{"compound": "Li2TiSiO5", "space_group": "#129", "method": "GW (G₀W₀@r2SCAN)", "computed band gap [eV]": 6.4}